{"compound": "TiW₃N₄", "space_group": "C2", "method": "r2SCAN", "formation energy [eV per atom]": -0.71}
{"compound": "Hf₂Si (dihafnium silicide)", "space_group": "Fddd", "system": "(100) surface", "method": "r2SCAN", "work function [eV]": 4.14}
{"compound": "NaOH·H₂O", "space_group": "C2/m", "system": "(021) surface", "method": "r²SCAN+rVV10", "ionization potential [eV]": 5.90}
{"compound": "Nb₃As₄", "space_group": "R-3m", "method": "r²SCAN+rVV10", "formation energy [eV per atom]": -0.57}
{"compound": "Tl₂MoO₆", "space_group": "P2/c", "method": "r2SCAN", "calculated band gap [eV]": 1.73}
{"compound": "HfNbCu₂", "space_group": "P3m1", "method": "r2SCAN", "volume [Å³ per atom]": 15.6}
{"compound": "Nb₃V₂Te₄", "space_group": "C2/m", "method": "PBEsol", "formation energy [eV per atom]": -0.36}
{"compound": "GeSi₂N₄", "space_group": "P-3m1", "method": "r2SCAN", "calculated least direct gap [eV]": 4.07}
{"compound": "BaRh₂SiS₆", "space_group": "P-1", "method": "r2SCAN", "density [g/cm³]": 4.07, "energy above competing phases [meV/atom]": 84, "cohesive energy [eV/atom]": 4.54}
{"compound": "Fe2VAl", "space_group": "Fm-3m", "method": "r2SCAN", "volume [Å³ per atom]": 11.3}
{"compound": "MnZrO₃", "space_group": "R3c", "method": "r2SCAN", "net magnetic moment [μB per atom]": 0.00}
{"compound": "Pt₂Ga₂Te₅", "space_group": "P3m1", "method": "r²SCAN+rVV10", "volume [Å³ per atom]": 26.3}